Calculated properties

amorphous InGaZnO4 (cooled at 3 K/ps), O atom (bonded to 2 In and 1 Ga; 3.75 Å from the defect) at an O vacancy (charge 0; the missing O was bonded to 1 In, 1 Ga and 2 Zn; nearest metals Ga at 1.7 Å, Zn at 1.7 Å, In at 2.6 Å, Zn at 2.8 Å and Ga at 3.7 Å); HSE06 on r2SCAN geometries (remark: such values missed their lab check; a learned potential made the glass; the sign means little, as η is near 1); ¹⁷O quadrupolar coupling constant C_Q: -3.17 MHz